Computed values

| crystal | symmetry | system | method | remark | ⟨v_F⟩ [×10⁵ m/s] |
|---|---|---|---|---|---|
| cubic Laves phase LaPt2 | - | structure optimized with r2SCAN | LAK | - | 5.14 |
| hexagonal SnTaS2 | P63/mmc, #194 | structure optimized with r2SCAN | r2SCAN with spin–orbit coupling | - | 8.75 |
| orthorhombic V3GeC | Cmcm, #63 | after r2SCAN structural relaxation, unit cell with a < c < b | HSE06 | - | 3.81 |
| rock-salt yttrium bismuthide | - | structure optimized with r2SCAN | r2SCAN with spin–orbit coupling | without dispersion, so weakly bound layers or chains may lie too far apart | 7.28 |
| IrTe2 | P-3m1 | r2SCAN structure | r2SCAN with spin–orbit coupling | without dispersion, so weakly bound layers or chains may lie too far apart | 5.94 |
| orthorhombic Sc3Ni2Si3 | Cmcm, #63 | r2SCAN-relaxed structure, a < b < c | r2SCAN | - | 3.90 |
| rhombohedral Na5Sn2 | R-3m, #166 | structure optimized with r2SCAN | r2SCAN | - | 5.89 |
| cubic CsHgBr3 | Pm-3m, #221 | structure optimized with r2SCAN | LAK | without dispersion, so weakly bound layers or chains may lie too far apart; its Fermi surface is small, so slight doping could change this greatly | 4.77 |
| bcc barium metal | - | structure optimized with r2SCAN | r2SCAN with spin–orbit coupling | the structure isn't fully relaxed | 4.29 |
| orthorhombic Mo2Ni6P3 | Pmmn, #59 | after r2SCAN structural relaxation, unit cell with a < c < b | PBEsol | - | 1.76 |
| SrIn3 | P63/mmc | r2SCAN structure | r2SCAN | - | 7.48 |
| cubic Ni2NbAl | Fm-3m, #225 | structure optimized with r2SCAN | HSE06 | the lattice has imaginary phonons at 295 K in one or more functionals | 5.27 |
| tetragonal CaZn11 | I41/amd, #141 | structure optimized with r2SCAN | HSE06 | - | 9.44 |
| trigonal Ti3O | P312, #149 | structure optimized with r2SCAN | LAK | - | 1.69 |
| tetragonal CaNi4Sn2 | I4/mcm, #140 | structure optimized with r2SCAN | r2SCAN | - | 3.90 |
| Mg2Ir5BeB2 | P4/mbm | r2SCAN structure | r2SCAN | - | 6.99 |
| NiAs-type nickel bismuthide | - | structure optimized with r2SCAN | HSE06 | - | 10.2 |
| LaPdSn2 | Cmcm | r2SCAN structure, axes a < c < b | r2SCAN with spin–orbit coupling | - | 6.58 |
| hexagonal niobium monosulfide | P-6m2, #187 | structure optimized with r2SCAN | HSE06 | - | 7.10 |
| orthorhombic Y3Ru | Pnma, #62 | r2SCAN-optimized geometry with lattice parameters c < a < b | r2SCAN with spin–orbit coupling | - | 2.42 |
| Nb2CS2 | R-3m | r2SCAN structure | PBEsol | without dispersion, so weakly bound layers or chains may lie too far apart | 5.71 |
| Cu3SbSe4 | I-42m | r2SCAN structure | PBEsol | - | 3.79 |
| HfB12 | Fm-3m | r2SCAN structure | HSE06 | - | 13.3 |
| hexagonal LiIr | P-6m2, #187 | structure optimized with r2SCAN | PBEsol | - | 8.06 |